Computed values

Compound; Symmetry; Case; Functional; Remark; Result
the gas-phase dissociation HfF4(NH3)⁺ (in loosely held pieces) → HfF4⁺ + NH3; -; -; ωB97M-V//ωB97X-D3(BJ); not checked against measurements; ΔE_diss(0 K) 4.52 eV
clean, atomically flat fcc Rh(221); -; primitive surface unit cell; r2SCAN meta-GGA; -; surface interlayer relaxation Δd_12/d_0 (negative for contraction) -8.6 %
TaI5 + AlCl2 → TaI4 + AlCl2I reaction with all species adsorbed on Al-terminated Al3Ta(110); -; -; harmonic transition-state theory on rev-vdW-DF2; this method missed its lab check on barriers; log10 of the reverse rate constant in s⁻¹ at 300 °C, per site at unit coverages -1.5
the transition state of the gas-phase silylation In(CH3)3 + SiH4 → In(SiH3)(CH3)2 + CH4; -; singlet path; ωB97X-D3(BJ); -; "imaginary-mode wavenumber (magnitude) 1502 1/cm; length of the extra indium-hydrogen bond connecting the two reaction partners 1.87 Å; Mayer bond order (MBO) of the additional In–H bond linking the reactants 0.19; sum of Hirshfeld atomic charges Σq over the fragment from reactant 1 0.08 e"
underdense amorphous InGaZnO4 of density 5.53 g/cm³; -; "O atom (bonded to 1 In, 1 Ga and 2 Zn; 3.04 Å from the defect) at interstitial H (charge -1; as a hydroxyl; nearest metals Ga at 2.3 Å, Zn at 2.6 Å, In at 2.8 Å, In at 2.8 Å and Zn at 2.9 Å)"; r2SCAN meta-GGA; "not checked against measurements; a learned potential made the glass; it may ionize in a larger cell; metals trap two of the electrons, and in HSE06 such forms are almost never as stable as charge +1; includes a lasting rearrangement of the glass; without the cell's charged background, about 0.2 eV higher per unit of positive charge; with the core hole its sign may differ"; "ΔE_B(O 1s, initial state) with respect to the pristine-film O average 0.28 eV; initial-state ΔBE(O 1s) vs. the same atom without the defect 0.21 eV"
Si(NH2)3-N(CH3)SiH3 cluster model of SiCN at the second transition state of H3PO4-mediated Si–N bond hydrolysis in water; -; "3 further explicit waters, etchant at 1 mol/L, associative path; at this point: 2 H transfers"; ωB97M-V/SMD//B3LYP-D4; -; "Wiberg bond order between the central Si and the leaving N 0.69; charge of the central Si in Knizia's intrinsic atomic orbital scheme 1.70 e; IAO charge on the leaving N -1.01 e"
gaseous Ru(C2Me2)(CO)4⁺; -; doublet, cation of: (2-butyne)tetracarbonylruthenium; ωB97X-D3(BJ); -; "shortest centre–ligand Ru–C bond distance 1.936 Å; center-to-ligand d_max(Ru–C) 2.459 Å; smallest angle between two Ru–C bonds at the same Ru atom 91 °; maximum bond angle θ(C-Ru-C) 171 °; smallest C-Ru-C2Me2 angle 87 degrees; largest C-Ru-C2Me2 angle 163 degrees"
glassy SiO_x at x = 1.5 (Si44O66 structural model); -; reaction Si-Si + HF → Si-F + H-Si of one molecule with one Si-Si bond, at one 2.32 Å bond picked as typical, with the attacked Si bonded to 3 O and 1 Si, and the leaving Si to 2 O and 2 Si at angles of 97°, 109° and 130° to the bond, in the product; r2SCAN+rVV10; the glass is a bond-switching model; "partial charge of the attacked silicon from Bader analysis 3.26 e; Bader charge of the leaving silicon 2.12 e; Bader charge on the F atom of the molecule -0.86 e; net Bader charge on the transferring H -0.65 e"
LaRh2B2C; I4/mmm; r2SCAN structure; LAK + Boltzmann transport with a constant mean free path; not checked against measurements; "orbital contribution to the transverse MR ratio (3-axis avg., B·λ = 100 T·nm) 1.0 %; orbital contribution to the transverse MR ratio (3-axis avg., B·λ = 1000 T·nm) 29 %; longitudinal Lorentz-force magnetoresistance Δρ/ρ_0 (three-axis mean, B × mean free path = 100 T nm) 0.22 %; longitudinal Lorentz-force magnetoresistance Δρ/ρ_0 (three-axis mean, B × mean free path = 1000 T nm) 7.2 %"
SiH4(ads) → SiH3(ads) + H(ads) on Si-terminated Mo3Si(110); -; -; rev-vdW-DF2; this method missed its lab check; "activation energy from the adsorbed reactant 0.20 eV; E_TS relative to the gas-phase reactant -1.19 eV"
gaseous MoCl3(OiPr); -; name: trichloro(isopropoxo)molybdenum; ωB97M-V without VV10//ωB97X-D3(BJ); not checked against measurements; α_iso (static, electronic) 19.1 Å³
α-cristobalite SiO2(101) with 4.9 single silanols per nm²; -; "reaction O-InMe2* + O3 → O-InMe(CH2-OOOH)* (oxidant's insertion; following O-H* + InMe3 → O-InMe2* + CH4; the grafted In is bonded to one O and one OH of the surface), 1.63 nm² cell"; transition-state theory on r2SCAN+rVV10; "not checked against measurements; an electron probably moves on adsorption; one determinant describes ozone poorly; the surface has already gained unpaired spins"; "log₁₀ of the first-order rate constant for reaction from the adsorbed state, in s⁻¹, at 100 °C 0.4; log₁₀ of the first-order rate constant for reaction from the adsorbed state, in s⁻¹, at 200 °C 3.1; log₁₀ of the first-order rate constant for reaction from the adsorbed state, in s⁻¹, at 300 °C 4.8; log₁₀ of the first-order rate constant for reaction from the adsorbed state, in s⁻¹, at 400 °C 6.0"
In-Ga-Zn oxide (amorphous, 3:1:1 metal atomic ratio); -; O atom (of those within 4 Å) whose 1s level changes most at interstitial H (charge -1); LAK ΔSCF on r2SCAN geometries; "not checked against measurements; a learned potential made the glass; most sites include a lasting rearrangement of the glass; most sites probably have a lower form"; site-to-site variation (1σ) in the O 1s core-level shift across 16 sites 0.42 eV
CH3C(O)CC(CH)O* → CH2C(O)CC(CH)O* + H* on Ir(211); -; -; harmonic transition-state theory on r2SCAN+rVV10//rev-vdW-DF2; the same calculation in rev-vdW-DF2 missed its lab check on barriers; "log₁₀ of the forward rate constant k_f (s⁻¹) at 200 °C 6.6; log₁₀ of the forward rate constant k_f (s⁻¹) at 300 °C 7.6; log₁₀ of the forward rate constant k_f (s⁻¹) at 400 °C 8.3; log10 of the reverse rate constant in s⁻¹ at 300 °C, per site at unit coverages 3.0"
the gas-phase reaction [W(OMe)5]2 → 2 W(OMe)5; -; -; a collision-limit estimate on ωB97M-V//PBE0-D3(BJ); "not checked against measurements; a ground state's spin is unsure"; "log10 of the upper-bound first-order rate constant (s⁻¹) in the high-pressure limit at 200 °C 3.7; log10 of the upper-bound first-order rate constant (s⁻¹) in the high-pressure limit at 300 °C 6.8; log10 of the upper-bound first-order rate constant (s⁻¹) in the high-pressure limit at 400 °C 9.0"
amorphous Ti37Al27C36 with one added Li atom; -; atom relaxed after insertion at the largest voids, unweighted mean over sites; PBEsol on r2SCAN geometries; "the same calculation in r2SCAN missed its lab check; a learned potential made the glass; single hops understate the barrier to diffusion"; "activation energy of the lowest-barrier elementary jump 1.03 eV; E_sol at the TS of the minimum-barrier hop (vs. bulk Li) 1.06 eV"
the gas-phase dissociative electron attachment e⁻ + SiH3(iPr) → SiH3⁻ + iPr; -; -; ωB97M-V//ωB97X-D3(BJ); not checked against measurements; thermodynamic threshold (T = 0 K) 2.01 eV
AlH(CH3)2Cl on the mixed aluminum/rhodium-terminated RhAl (110) surface; -; -; rev-vdW-DF2; "a bond is so stretched that an adsorbate may be little more than its pieces; some starts fell apart, so it may be short-lived"; "net Bader charge of the adsorbate -0.01 e; ΔΦ (after minus before adsorption) at one adsorbate per 1.01 nm² -0.12 eV; maximum harmonic vibrational wavenumber of the adsorbate 3011 1/cm"
OH-terminated amorphous Al2O3 (7.2 OH nm⁻²); -; reaction O-H* + benzaldehyde → O-(benzaldehyde·H)*, 1.11 nm² supercell, gas pressure 10 Pa; transition-state theory on HSE06-D3(BJ)//r2SCAN+rVV10; "r2SCAN+rVV10 missed its lab check on sticking probabilities; a higher saddle may lie on the way; no saddle was found; one patch of a glass that a learned potential made; other bonds change too; the path is probably at a poor site; the product can fall back, so it assumes a further step that takes 1 s; the slab has a lower form"; "log₁₀ of the net reaction rate per surface site (s⁻¹) at 150 °C, side reactions ignored -3.6; log₁₀ of the net reaction rate per surface site (s⁻¹) at 250 °C, side reactions ignored -5.8; log₁₀ of the net reaction rate per surface site (s⁻¹) at 350 °C, side reactions ignored -7.4; log₁₀ of the net reaction rate per surface site (s⁻¹) at 450 °C, side reactions ignored -8.5"
Si2H6(a) → SiH3SiH2(a) + H(a) on the Mo(110) surface with a preadsorbed fluorine density of 10.7 atoms/nm²; -; supercell area of 1.12 nm²; rev-vdW-DF2; "this method missed its lab check on clean surfaces' barriers; the layer has a lower arrangement that the search missed; any barrier to entering the layer is left out"; E_TS relative to the gas-phase reactant -0.54 eV
isolated slab with 8 metal-atom layers built from bulk P21/c Hf0.5Zr0.5O2 in the (011) orientation; -; alternating Hf/Zr layers, 2 substitution(s) of 2 F for one O per 38 Å² cell on each side; r2SCAN+rVV10; not checked against measurements; "average bond length d_avg of surface O coordinated to 3 metal atoms 2.08 Å; average Bader charge of 3-fold coordinated surface O -1.30 e"
Ru; P63/mmc; Ru-site Mn at the energy barrier top for 1/3[1-100] shear on (0001); PBEsol on r2SCAN geometries; "not checked against measurements; the reference site may not be converged; this method finds another magnetic state"; segregation energy at the site closest to the fault plane (negative = bound) -0.095 eV
the 180° domain wall on (10-10) in wurtzite Al0.667Lu0.333N; -; the zigzag inversion boundary IDB*, one random arrangement of 216 sites; r2SCAN+rVV10; -; "average bond length of Al in the domain interior 1.922 Å; average bond length of Lu in the domain interior 2.181 Å; mean bond length d_av of Al in the domain-wall layer 1.916 Å; mean bond length d_av of Lu in the domain-wall layer 2.191 Å"
the gas-phase reaction SiH3OC(CF3)(CHC(CF3)(O)) → SiHOC(CF3)(CHC(CF3)(O)) + H2; -; -; r2SCAN+rVV10//PBE0-D3(BJ); "not checked against measurements; a ground state's spin is unsure"; reaction enthalpy at 298 K 115.6 kJ mol⁻¹
reaction Ni(iPr-dad)2(g) + 4 SiH3Cl(g) → NiSi2(s) + 4 CH3C(CH2)NH2(g) + 2 SiCl2(g) + 2 C2H4(g) + 4 H2(g); -; iPr-dad: 1,4-diisopropyl-1,4-diazabutadiene; ωB97M(2) with measured sublimation enthalpies and rev-vdW-DF2's formation energy of the solid; the same calculation in ωB97M-V missed its lab check; enthalpy of reaction at 298 K 3.28 eV
a-Al2O3 on a-In3GaZn2O8; -; model's 3 O atoms bonded to two In and one Ga in the amorphous In3GaZn2O8 in a stack; PBEsol on HSE06 geometries; "atoms' shifts narrowly missed their lab check; one small model of the interface"; "mean O 1s chemical shift (initial state) from the average binding energy in the bulk-like region of the amorphous In3GaZn2O8 -0.31 eV; minimum O 1s binding energy shift without final-state screening, measured from the average line inside the amorphous In3GaZn2O8 -0.58 eV; maximum initial-state O 1s XPS chemical shift, measured from the mean peak position inside the amorphous In3GaZn2O8 0.06 eV"
uncovered (0001) face of cobalt; -; "surface Co atom (bonded to 9 Co, and to Cl of the adsorbate; 0.1 Å above the adsorbate-free surface's top heavy atom; one of 6 alike) beside reacted AlCl3 (split into AlCl (on Co) and 2 × Cl (on Co)), surface coverage 1.19 nm⁻²"; RPBE ΔSCF on r2SCAN+rVV10 geometries; "its lab check passed, but had no case like this; other products may be lower; about the mean of a spin-split line"; XPS chemical shift of Co 2p3/2 from the substrate component -0.17 eV
amorphous Si3N4 film surface with NH2 and NH site densities of 4.3 and 4.3 nm⁻², respectively; -; benzotriazole adsorbed, surface cell area 1.16 nm²; HSE06-D3(BJ)//r2SCAN+rVV10; "not checked against measurements; one patch of a glass that a learned potential made; the slab has a lower form"; non-dissociative adsorption energy (negative if bound) -1.16 eV
gas-phase dissociative electron attachment e⁻ + AlCl2(SMe) → AlCl2 + SMe⁻; -; -; ωB97M-V//ωB97X-D3(BJ); not checked against measurements; thermodynamic threshold (T = 0 K) 2.03 eV
the reaction AlH3(N(CH3)3)* → AlH2(N(CH3)3)* + H* on Al/Ni-terminated NiAl(110) precovered with 2.4 acac per nm²; -; 1.64 nm² cell, acac: acetylacetonate; optB88-vdW//rev-vdW-DF2; the same calculation in rev-vdW-DF2 missed its lab check on clean surfaces' barriers; "activation energy from the adsorbed reactant 0.28 eV; E_TS relative to the gas-phase reactant -1.50 eV"
the gas-phase dissociation 1,3,5-C6H3F3 → C6H3F2 (SMILES Fc1c[c]cc(F)c1) + F; -; parent molecule: 1,3,5-trifluorobenzene; CCSD(T)//ωB97X-D3(BJ); not checked against measurements; bond cleavage energy at 0 K 5.37 eV
an isolated pair of neutral Co and W atoms; -; lowest electronic state found, relative to the separate atoms; scalar-relativistic PBE0; "not checked against measurements; lacks spin-orbit coupling, which matters here"; "E_int at R = 1.6 Å 3.362 eV; E_int at R = 1.8 Å 0.357 eV; E_int at R = 2 Å -0.690 eV"